Task: estimate the r2SCAN with semicore states result for an O atom (bonded to 1 In, 1 Ga and 1 Zn at 1.81 to 2.14 Å) in low-density a-InGaZnO4 (ρ = 4.75 g/cm³) (no defects, quench #8) (remark: such values missed their lab check; a learned potential made the glass).
Answer: oxygen-17 quadrupolar coupling C_Q 5.23 MHz

Q: What does B3LYP-D4/C-PCM give for the second transition state (TS2) on the pathway in which HF2⁻ attacks Ge(SiH3)F2-SiH3 (a cluster representing SiGe) in water and breaks its Ge–Si bond (3 further explicit waters, etchant at 1 mol/L, associative path; at this point: Ge-F forms, Ge-O breaks and H transfer)?
A: The Ge-Si bond distance (bond to the leaving group) is 2.399 angstrom, the magnitude of the imaginary wavenumber is 40 cm-1, the interatomic distance r(Ge-F) for the developing bond is 3.110 angstrom and the angle of the bond being formed to the leaving-group bond is 70 degrees.

Task: estimate the rev-vdW-DF2 result for stepped Ir(211) with one Ir atom at a depth of 2.2 Å replaced by Zn (remark: this method missed its lab check on pure metals).
Answer: ΔE_sub (Zn from Zn(s), Ir to Ir(s)) -0.38 eV and segregation energy relative to the equivalent site 4.6 Å below the surface (negative if this site is favored) -0.51 eV

Q: What does harmonic transition-state theory on optB88-vdW//rev-vdW-DF2 give for the reaction Ru(Me-amd)2(CO)2* → Ru(CH3NC(CH3)NCH2)(Me-amd)(CO)2* + H* on Ru(0001) precovered with 5.0 H per nm² (1.59 nm² cell, Me-amd: N,N'-dimethylacetamidinate) (remark: the same calculation in rev-vdW-DF2 missed its lab check on clean surfaces' barriers; the search may have missed a lower arrangement of the layer; may be too fast, as any rise to the separated fragments isn't counted)?
A: The log10 of the forward rate coefficient in s⁻¹ at 200 °C is 6.6, the log10 of the forward rate coefficient in s⁻¹ at 300 °C is 7.8, the log10 of the forward rate coefficient in s⁻¹ at 400 °C is 8.7 and the log10(sr) at 300 °C, with sr the reactive sticking coefficient without blocking by the layer is 0.0.

Q: What does dielectric-dependent range-separated hybrid r2SCAN give for OH_Se in free-standing monolayer 1T-HfSe2 (remark: depends on the cell's size; one charge is never the lowest in HSE06 (negative U); such values missed their lab check)?
A: The (0/-) charge transition level above the VBM is 1.27 eV, the (0/-) charge transition level below the CBM is 0.78 eV and the CTL (0/-1) w.r.t. vacuum is -5.22 eV.

Q: What does ωB97M-V//ωB97X-D3(BJ) give for the reaction MoF5(SH)(g) + e⁻ → MoF5(g) + SH⁻(g) (remark: not checked against measurements; far from the other functionals)?
A: The Eth (thermochemical, 0 K) is -1.24 eV.

Task: estimate the RPBE-D3//r2SCAN+rVV10 result for TiBr4 on clean α-Al2O3(0001) (associative (non-dissociative) adsorption at 0.73 nm⁻²) (remark: not checked against measurements; partly dissociated, with a bond stretched by over 18%).
Answer: binding energy to the surface (negative if bound) -3.03 eV

Task: estimate the r²SCAN result for a peroxo species hosting self-trapped holes (charge state +2) in amorphous In-Ga-Zn-O (cation composition 10:1:1) (within a few Å of a VBM O site, initial bonds: O–In 2.04 Å, O–In 2.06 Å, O–In 2.11 Å) (remark: a learned potential made the glass; not checked against measurements, and a related check on crystals missed; a single hole may be bound too weakly; one site in one model; the holes would rather be in the valence band).
Answer: effective correlation energy U_eff -0.39 eV

Task: estimate the HSE06 (partly with r2SCAN force constants) + T-matrix and Boltzmann transport result for C on In's site in zinc-blende InP (space group F-43m) (neutral, 1 unpaired electron, C relaxed off the site, 1e20 defects/cm³) (remark: the same calculation in r2SCAN missed its lab check; leaves out scattering by the defect's spin or reorientation).
Answer: mean phonon-defect scattering rate τ⁻¹ at 0.5 THz from the force-constant perturbation VK alone 0.044 ns⁻¹, mean phonon-defect scattering rate τ⁻¹ at 1 THz from the force-constant perturbation VK alone 1.3 ns⁻¹, mean phonon-defect scattering rate τ⁻¹ at 1.5 THz from the force-constant perturbation VK alone 19 ns⁻¹, mean phonon-defect scattering rate τ⁻¹ at 2 THz from the force-constant perturbation VK alone 57 ns⁻¹ and mean phonon-defect scattering rate τ⁻¹ at 3 THz from the force-constant perturbation VK alone 92 ns⁻¹

Q: What does r2SCAN-D4//ωB97X-D3(BJ) give for gaseous Fe(CO)3(PH3) (name: tricarbonyl(phosphine)iron) (remark: not checked against measurements; the double hybrid and the other functionals disagree)?
A: The anion VDE is 2.43 eV.

Q: What does ωB97X-D3(BJ) give for gaseous SiH2(NHtBu)2 (name: bis(tert-butylamino)silane (BTBAS))?
A: The distance between the central Si atom and a coordinating H atom is 1.487 angstrom, the distance between the central Si atom and a coordinating N atom is 1.720 angstrom, the θ_H-Si-H is 110 degrees, the smallest ∠(H–Si–N) is 102 degrees, the largest ∠H–Si–N is 113 degrees and the θ_N-Si-N is 117 degrees.

Task: estimate the DD-r2SCAN result for B replacing Ga next to interstitial N in wurtzite GaN (space group P63mc) (lowest-energy configuration for each charge state) (remark: not checked against measurements).
Answer: minimum principal component of the elastic dipole tensor, charge state -1, Fermi level at the valence band maximum (positive for expansion) -8.3 eV, intermediate principal component of the defect elastic dipole in charge state -1, Fermi energy at the valence-band maximum, positive for a defect that expands the host -8.0 eV and maximum principal elastic dipole, charge -1, EF − E_VBM = 0 (positive for expansion) 12.9 eV

Task: estimate the transition-state theory on optB88-vdW//r2SCAN+rVV10 result for the reaction C6H5S* + H* → PhSH at a full inhibitor layer of benzenethiol (bound by PhSH + NH2* → C6H5S* + NH3; 3.4 per nm²) on amorphous Si3N4 with 4.3 NH2 and 4.3 NH per nm² (1.16 nm² cell) (remark: r2SCAN+rVV10 missed its lab check on layers' densities and losses; from a constrained structure, not a true saddle; its edge-sharing tetrahedra may be unusually reactive; one patch of a glass that a learned potential made; the slab has a lower form; with estimated vibrations).
Answer: Arrhenius activation energy of the forward reaction at 250 °C 2.72 eV, log10 of the first-order rate constant of the forward reaction in s⁻¹ at 250 °C -12.7 and log10 of the reverse rate constant in s⁻¹ at 250 °C 11.7

Task: estimate the r2SCAN-D4//ωB97X-D3(BJ) result for vapor-phase RuI2(CO)2 splitting into neutral RuI2(CO) and CO fragments (remark: not checked against measurements).
Answer: bond dissociation energy (BDE) at 0 K 2.05 eV

Q: What does harmonic transition-state theory on rev-vdW-DF2 give for the reaction AlClI3* → AlClI2* + I* on Al/Ni-terminated NiAl(110) (remark: this method missed its lab check on barriers; an adsorbate has partly split; the saddle has no imaginary mode on a rigid slab)?
A: The log10 of the forward rate coefficient in s⁻¹ at 200 °C is 12.3, the log10 of the forward rate coefficient in s⁻¹ at 300 °C is 12.3 and the log10 of the forward rate coefficient in s⁻¹ at 400 °C is 12.3.

Task: estimate the rev-vdW-DF2 result for the band of the O-H stretch of OH bonded to Si (one mode per cell) at the reacting site after the step H2O(g) → OH* + H* (at the two atoms of one dimer (bare Si and bare Si)) on bare Si(001) slab with the (2×1) reconstruction (in-plane cell area of 2.4 nm²) (remark: the product may have lower forms).
Answer: band position (harmonic approximation) 3661 cm-1

Task: estimate the HSE06 + transition-state theory with r2SCAN prefactors result for H_i in a-In-Ga-O (In:Ga = 1:5) (180-atom cell, configuration 2) (remark: a learned potential made the glass; the activation energy is too high, to judge by measurements).
Answer: log₁₀(D / cm² s⁻¹) at 100 °C for EF = E_CBM, including trapping at q = -1 -19.3, log₁₀(D / cm² s⁻¹) at 200 °C for EF = E_CBM, including trapping at q = -1 -15.7, log₁₀(D / cm² s⁻¹) at 300 °C for EF = E_CBM, including trapping at q = -1 -13.4 and log₁₀(D / cm² s⁻¹) at 400 °C for EF = E_CBM, including trapping at q = -1 -11.8

Q: What does B2GP-PLYP-D3(BJ)//ωB97X-D3(BJ) give for the gas-phase dissociative ionization e⁻ + BMe3(NMe3) → BMe2(NMe3) + CH3⁺ + 2 e⁻ (remark: not checked against measurements)?
A: The Eth (thermochemical, 0 K) is 13.73 eV.

Q: What does PBE0-D3(BJ)/SMD//B3LYP-D4 give for HCl + Zn(OH)(OSn(OH)3)(H2O)2 → Sn(OH)4 + ZnCl(OH)(H2O)2 in aqueous solution (non-ionized species at 1 mol·L⁻¹ in pure water, solvent not modeled explicitly) (remark: checked against only a few measurements)?
A: The ΔG of reaction (25 °C) is -107.2 kJ mol⁻¹.

Task: estimate the ωB97M-V/SMD//B3LYP-D4 result for water attack on cluster-modeled SiGeSn (Si(OH)3-SnH3) with Si-Sn bond rupture in aqueous solution (associative pathway in pure water, 3 extra explicit H2O) (remark: this method missed its lab check).
Answer: electronic energy of the entrance-channel complex relative to the separated-reactant asymptote -39.9 kJ mol⁻¹, electronic energy of transition state 1 (silicon–oxygen bond formation) referenced to the infinitely separated reactants -0.7 kJ mol⁻¹, electronic energy of adduct IM1 with respect to the separated reactants -2.7 kJ mol⁻¹, electronic energy of the silicon–tin bond cleavage transition state (TS2) referenced to the infinitely separated reactants 20.8 kJ mol⁻¹, electronic energy of IM2 (bond cleaved, new group attached to the centre) with respect to the isolated reactants 0.5 kJ mol⁻¹ and ΔEel(TS3, Si–O formation) vs. separated reactants 7.9 kJ mol⁻¹

Task: estimate the r²SCAN result for a Zn atom (bonded to 4 O; 2.53 Å from the defect) at interstitial H (charge +1; as a hydroxyl; nearest metals Zn at 2.5 Å, Zn at 2.5 Å, Zn at 2.5 Å, Zn at 2.9 Å and Ga at 2.9 Å) in amorphous Ga-Zn oxide (Ga:Zn = 1:2) (remark: not checked against measurements; a learned potential made the glass; without the cell's charged background, about 0.2 eV higher per unit of positive charge; with the core hole its sign may differ).
Answer: Zn 1s BE shift (initial state only) vs. mean Zn BE of the defect-free film -0.11 eV and initial-state Zn 1s core-level shift (CLS) from the same atom's binding energy in the pristine structure 0.30 eV

Task: estimate the ωB97X-D3(BJ) result for gaseous WFCl2 (name: dichlorofluorotungsten).
Answer: ZPE correction 0.115 eV

Q: What does r²SCAN give for an O atom (bonded to 2 In and 1 Ga at 1.83 to 2.09 Å) in amorphous 2:1:2 indium-gallium-zinc oxide (no defects, quench #3) (remark: such values missed their lab check; a learned potential made the glass)?
A: The oxygen-17 quadrupolar coupling C_Q is 5.44 MHz and the asymmetry parameter η of the electric field gradient tensor is 0.29.

Q: What does HSE06 give for wurtzite AlN with 8.33% Ca and 8.33% Ge on the cation sublattice (σ = 0, single SQS configuration, Al40Ca4Ge4N48)?
A: The static dielectric tensor component ε11 = ε22 at constant strain (3 ∥ c) is 8.32 and the ε33^S (static) is 9.81.

Q: What does r²SCAN give for a near-interface O vacancy with H incorporated in an amorphous Al2O3/bixbyite In2O3(001) stack (depth into In2O3 (bixbyite) from interface 1: 0.0 Å) (remark: one site in one model; the passivant doesn't stay bonded at the defect; this method missed its lab check)?
A: The O–H bond length in charge state +3 is 0.989 angstrom, the ωe of the O-H stretch, charge state +3 is 3294 cm-1, the anharmonic O–H stretch-mode frequency at charge state +3 is 3010 cm-1, the harmonic ω(O-D) at charge state +3 is 2398 cm-1 and the anharmonic O-deuterium stretching vibrational frequency in the +3 charge state is 2248 cm-1.

Q: What does RPBE give for Si substituting for Cu at the (112)[1-10] symmetric tilt grain boundary in θ-CuAl2 (one solute atom per 0.83 nm²) (remark: not checked against measurements; the fracture surfaces are metastable)?
A: The change in Griffith work of interfacial separation per solute atom (Rice-Wang, negative if embrittling), solute at the energetically preferred site on either fracture surface is -0.63 eV.

Task: estimate the HSE06 result for interstitial H next to interstitial O in HfO2 (space group Pca21) (in its lowest form at each charge) (remark: not checked against measurements).
Answer: ΔE^f (q = -1, EF = Ev, hydrostatic, ΔV/V0 = -1.5%) 198 meV, ΔE^f (q = -1, EF = Ev, hydrostatic, ΔV/V0 = +1.5%) -198 meV, formation enthalpy change of the defect in charge state -1 with -2% equibiaxial strain in the (001) plane, Fermi energy at the valence-band edge 140 meV, formation enthalpy change of the defect in charge state -1 with +2% equibiaxial strain in the (001) plane, Fermi energy at the valence-band edge -245 meV, ΔE^f (q = -1, EF = Ev, σ ∥ [100], ε = -1%) 27 meV and ΔE^f (q = -1, EF = Ev, σ ∥ [100], ε = +1%) -39 meV

Q: What does ωB97M(2)//PBE0-D3(BJ) give for the gas-phase reaction GeMe3(OEt) → GeHMe3 + MeCHO (remark: not checked against measurements)?
A: The Δ‡H at 298 K (one step) is 260.1 kJ mol⁻¹.

Task: estimate the r2SCAN+rVV10 result for trisilylamine adsorbed on bare NiSi(010), in the setting Pnma, whose b is the shortest axis (associative (non-dissociative) adsorption at 0.89 nm⁻²) (remark: partly dissociated, with a bond stretched by over 18%; the thin slab distorts; the surface is metastable, as it has a lower form; at best metastable, as a reacted form is lower in r2SCAN+rVV10).
Answer: adsorbate net charge from Bader analysis -0.40 e and Δφ upon adsorption -0.63 eV

Q: What does LAK on r2SCAN geometries give for P-4m2 Si3Ge doped with 1.5×10²¹ cm⁻³ Sb (12.5% of the Ge sites) (neutral dopants arranged periodically in an ordered alloy, fixed undoped r2SCAN cell, without spin-orbit interaction) (remark: the same calculation in HSE06 missed its lab check)?
A: The rigid-band optical mass m*_opt along c of the undoped crystal at matched electron density is 0.508 m_0 and the optical effective mass perpendicular to the c axis (undoped host, rigid bands, same electron concentration) is 0.457 m_0.

Task: estimate the rev-vdW-DF2 result for the reaction TiCp(NH)Cl2* → TiCpCl2* + NH* on N/Ti-terminated TiN(100) (remark: this method missed its lab check; a lower path, on which other bonds change too, may exist; a much lower path may exist).
Answer: ETS − EIS, with the adsorbed reactant as initial state 1.84 eV

Task: estimate the RPBE on r2SCAN+rVV10 geometries result for one Y atom on free-standing monolayer h-BN with a 21.8° tilt boundary of pentagons and heptagons, with B-B bonds (remark: the same calculation in r2SCAN+rVV10 missed its lab check).
Answer: binding strength at the deepest site, measured from the isolated atom (positive if bound) 1.16 eV, penetration transition-state energy vs. free atom 2.75 eV, energy at the most stable site relative to an adatom on the pristine sheet -1.22 eV and energy of the penetration transition state referenced to the adatom on the pristine sheet 2.70 eV